Calculated properties

Au diffusing by the vacancy mechanism in orthorhombic titanium monosilicide (Pnma) (on the Si site, paired with a V_Si, axes b < c < a, rich limits from the pure elements or spontaneous vacancy formation, competing phases ignored) was studied in DFT-r2SCAN (remark: this method missed its lab check; diffusion in real samples may be far faster), where its activation energy of diffusion with equilibrium vacancies (Ti-rich) equals 4.24 eV and its activation energy of diffusion with equilibrium vacancies (Si-rich) equals 5.85 eV. Within DFT-r2SCAN, Ga diffusing by the vacancy mechanism in hexagonal AlCTi2 (P63/mmc) (occupying the Al lattice site, associated with a missing Al atom) (remark: this method missed its lab check; diffusion in real samples may be far faster) is found to have an activation energy of diffusion with equilibrium vacancies (against bulk Al) of 3.85 eV. Within DFT-r2SCAN, migration of the Sc vacancy in cubic AlSc (Pm-3m) (self-diffusion, chemical potentials bounded by the elemental phases or spontaneous vacancy formation, competing compounds not considered) (remark: this method missed its lab check; the whole cell distorts, so it may depend on the cell's size; an upper bound; diffusion in real samples may be far faster) is found to have an activation energy of diffusion with equilibrium vacancies (Sc-rich) of 2.77 eV and an activation energy of diffusion with equilibrium vacancies (Al-rich) of 1.78 eV. Within optB86b-vdW on r2SCAN geometries, W diffusing by the vacancy mechanism in cubic ruthenium monosilicide (Pm-3m) (Ru-substitutional, in a pair with V_Ru, rich limits at Δμ_i = 0 or zero vacancy formation energy, whichever is reached first, without other compounds) (remark: the same calculation in r2SCAN missed its lab check; may not be converged with the cell's size; diffusion in real samples may be far faster) is found to have an activation energy of diffusion with equilibrium vacancies (Ru-rich) of 4.91 eV and an activation energy of diffusion with equilibrium vacancies (Si-rich) of 4.31 eV. Ir diffusing by the vacancy mechanism in tetragonal moly disilicide (I4/mmm) (from Ir_Si plus V_Si, ground-state pair has Ir moved to the Mo sublattice, rich-limit chemical potentials from the elements or vanishing vacancy formation energy, competing compounds neglected) was studied in DFT-r2SCAN (remark: this method missed its lab check; may not be converged with the cell's size; an upper bound; diffusion in real samples may be far faster), where its activation energy of diffusion with equilibrium vacancies (Mo-rich) equals 1.70 eV and its activation energy of diffusion with equilibrium vacancies (Si-rich) equals 2.40 eV. Within optB86b-vdW on r2SCAN geometries, Au diffusing by the vacancy mechanism in trigonal Al3Ni2 (P-3m1) (Ni-substitutional, in a pair with V_Ni, rich limits at Δμ_i = 0 or zero vacancy formation energy, whichever is reached first, without other compounds) (remark: the same calculation in r2SCAN missed its lab check; the whole cell distorts, so it may depend on the cell's size; an upper bound; diffusion in real samples may be far faster) is found to have an activation energy of diffusion with equilibrium vacancies (Ni-rich) of 4.47 eV and an activation energy of diffusion with equilibrium vacancies (Al-rich) of 2.93 eV. Cr migration by the vacancy mechanism in MoC (P-6m2) (on Mo's site, paired with a vacancy of Mo, rich limits set by the pure elements or spontaneous vacancies, ignoring other compounds) was studied in DFT-r2SCAN (remark: this method missed its lab check; diffusion in real samples may be far faster), where its activation energy of diffusion with equilibrium vacancies (Mo-rich) equals 8.87 eV and its activation energy of diffusion with equilibrium vacancies (C-rich) equals 8.45 eV. Within RPBE on r2SCAN geometries, Sc migration by the vacancy mechanism in Ti3SiC2 (P63/mmc) (on Si's site, paired with a vacancy of Si) (remark: the same calculation in r2SCAN missed its lab check; diffusion in real samples may be far faster) is found to have an activation energy of diffusion with equilibrium vacancies (against bulk Si) of 2.91 eV. Pd diffusing by the vacancy mechanism in hexagonal tantalum mononitride (P-62m) (Ta-substitutional, in a pair with V_Ta, rich limits at Δμ_i = 0 or zero vacancy formation energy, whichever is reached first, without other compounds) was studied in PBEsol on r2SCAN geometries (remark: the same calculation in r2SCAN missed its lab check; may not be converged with the cell's size; diffusion in real samples may be far faster), where its activation energy of diffusion with equilibrium vacancies (Ta-rich) equals 6.78 eV and its activation energy of diffusion with equilibrium vacancies (N-rich) equals 4.09 eV. Ru diffusing by the vacancy mechanism in cubic aluminium (Fm-3m) (occupying the Al lattice site, associated with a missing Al atom) was studied in optB86b-vdW on r2SCAN geometries (remark: the same calculation in r2SCAN missed its lab check on differences between solutes), where its activation energy of diffusion with equilibrium vacancies equals 2.42 eV and its activation energy of diffusion at a fixed vacancy concentration equals 1.90 eV. Within DFT-r2SCAN, Ti diffusing by the vacancy mechanism in hexagonal vanadium aluminium carbide (P63/mmc) (occupying the Al lattice site, associated with a missing Al atom) (remark: this method missed its lab check; diffusion in real samples may be far faster) is found to have an activation energy of diffusion with equilibrium vacancies (against bulk Al) of 4.09 eV. Zn migration by the vacancy mechanism in W (Pm-3n) (on W's site, paired with a vacancy of W) was studied in DFT-r2SCAN (remark: this method missed its lab check on differences between solutes), where its activation energy of diffusion with equilibrium vacancies equals 6.61 eV and its activation energy of diffusion at a fixed vacancy concentration equals 2.85 eV. Within PBEsol on r2SCAN geometries, Ta diffusing by the vacancy mechanism in cubic AlOs (Pm-3m) (from Ta_Os plus V_Os, ground-state pair has Ta moved to the Al sublattice, rich-limit chemical potentials from the elements or vanishing vacancy formation energy, competing compounds neglected) (remark: the same calculation in r2SCAN missed its lab check; an upper bound; diffusion in real samples may be far faster) is found to have an activation energy of diffusion with equilibrium vacancies (Os-rich) of 4.11 eV and an activation energy of diffusion with equilibrium vacancies (Al-rich) of 3.40 eV. Within DFT-r2SCAN, La migration by the vacancy mechanism in IrSi (Pnma) (on Si's site, paired with a vacancy of Si, axes b < a < c, rich limits set by the pure elements or spontaneous vacancies, ignoring other compounds) (remark: this method missed its lab check; may not be converged with the cell's size; an upper bound; diffusion in real samples may be far faster) is found to have an activation energy of diffusion with equilibrium vacancies (Ir-rich) of 1.67 eV and an activation energy of diffusion with equilibrium vacancies (Si-rich) of 3.13 eV. Fe diffusing by the vacancy mechanism in hexagonal niobium mononitride (P-6m2) (Nb-substitutional, in a pair with V_Nb, rich limits at Δμ_i = 0 or zero vacancy formation energy, whichever is reached first, without other compounds) was studied in DFT-r2SCAN (remark: this method missed its lab check; diffusion in real samples may be far faster), where its activation energy of diffusion with equilibrium vacancies (Nb-rich) equals 5.98 eV and its activation energy of diffusion with equilibrium vacancies (N-rich) equals 3.32 eV. Within PBEsol on r2SCAN geometries, Ir diffusing by the vacancy mechanism in hexagonal AlNTi2 (P63/mmc) (occupying the Al lattice site, associated with a missing Al atom) (remark: the same calculation in r2SCAN missed its lab check; diffusion in real samples may be far faster) is found to have an activation energy of diffusion with equilibrium vacancies (against bulk Al) of 4.06 eV. Within optB86b-vdW on r2SCAN geometries, Ru diffusing by the vacancy mechanism in orthorhombic rhodium monosilicide (Pnma) (Rh sublattice, paired with V_Rh, lattice parameters b < a < c, rich limits at the elemental references or the onset of spontaneous vacancy formation, other compounds not considered) (remark: the same calculation in r2SCAN missed its lab check; diffusion in real samples may be far faster) is found to have an activation energy of diffusion with equilibrium vacancies (Rh-rich) of 5.41 eV and an activation energy of diffusion with equilibrium vacancies (Si-rich) of 3.84 eV. Within DFT-r2SCAN, Cd migration by the vacancy mechanism in TiSi2 (Cmcm) (on Si's site, paired with a vacancy of Si, axes a < c < b, rich limits set by the pure elements or spontaneous vacancies, ignoring other compounds) (remark: this method missed its lab check; diffusion in real samples may be far faster) is found to have an activation energy of diffusion with equilibrium vacancies (Ti-rich) of 0.86 eV and an activation energy of diffusion with equilibrium vacancies (Si-rich) of 1.57 eV. Migration of the Ru vacancy in tetragonal Al3Ru2 (I4/mmm) (self-diffusion, chemical potentials bounded by the elemental phases or spontaneous vacancy formation, competing compounds not considered) was studied in optB86b-vdW on r2SCAN geometries (remark: the same calculation in r2SCAN missed its lab check; diffusion in real samples may be far faster), where its activation energy of diffusion with equilibrium vacancies (Ru-rich) equals 5.35 eV and its activation energy of diffusion with equilibrium vacancies (Al-rich) equals 3.67 eV. Mn diffusing by the vacancy mechanism in trigonal niobium subnitride (P-31m) (Nb-substitutional, in a pair with V_Nb, rich limits at Δμ_i = 0 or zero vacancy formation energy, whichever is reached first, without other compounds) was studied in RPBE on r2SCAN geometries (remark: the same calculation in r2SCAN missed its lab check; diffusion in real samples may be far faster), where its activation energy of diffusion with equilibrium vacancies (Nb-rich) equals 5.10 eV and its activation energy of diffusion with equilibrium vacancies (N-rich) equals 3.88 eV. Within DFT-r2SCAN, Ca diffusing by the vacancy mechanism in cubic trinickel silicide (Pm-3m) (Ni-substitutional, in a pair with V_Ni, rich limits at Δμ_i = 0 or zero vacancy formation energy, whichever is reached first, without other compounds) (remark: this method missed its lab check; diffusion in real samples may be far faster) is found to have an activation energy of diffusion with equilibrium vacancies (Ni-rich) of 2.25 eV and an activation energy of diffusion with equilibrium vacancies (Si-rich) of 1.67 eV. Within DFT-r2SCAN, Hf diffusing by the vacancy mechanism in cubic niobium metal (Im-3m) (occupying the Nb lattice site, associated with a missing Nb atom) (remark: this method missed its lab check on differences between solutes) is found to have an activation energy of diffusion with equilibrium vacancies of 3.08 eV and an activation energy of diffusion at a fixed vacancy concentration of 0.29 eV. Within PBEsol on r2SCAN geometries, Ni diffusing by the vacancy mechanism in cubic hafnium monocarbide (Fm-3m) (C-substitutional, in a pair with V_C, rich limits at Δμ_i = 0 or zero vacancy formation energy, whichever is reached first, without other compounds) (remark: the same calculation in r2SCAN missed its lab check; diffusion in real samples may be far faster) is found to have an activation energy of diffusion with equilibrium vacancies (Hf-rich) of 2.83 eV and an activation energy of diffusion with equilibrium vacancies (C-rich) of 4.05 eV. Within PBEsol on r2SCAN geometries, Zn diffusing by the vacancy mechanism in orthorhombic molybdenum mononitride (Pnma) (on the Mo site, paired with a V_Mo, axes b < c < a, rich limits from the pure elements or spontaneous vacancy formation, competing phases ignored) (remark: the same calculation in r2SCAN missed its lab check; the perfect host can distort, which makes this less sure; a structure wasn't relaxed in its final electronic state; diffusion in real samples may be far faster) is found to have an activation energy of diffusion with equilibrium vacancies (Mo-rich) of 4.16 eV and an activation energy of diffusion with equilibrium vacancies (N-rich) of 3.09 eV.